crystal  symmetry  expt.  theory  bulk modulus B0 [GPa]
marcasite-type iron diselenide  -  bulk modulus 121.6 GPa (marcasite type (ferroselite), single crystal, 298 K, second-order Birch-Murnaghan fit to 46 GPa, X-ray diffraction under pressure)  PBE+D3(BJ)  131
tetragonal CoFe₂Ni  #123  -  MEAM (force field)  196
trigonal Ga₂InO₆Sc  #164  -  DFT-PBE  173
Mn2CoNi  Pmmm  -  MEAM (force field)  173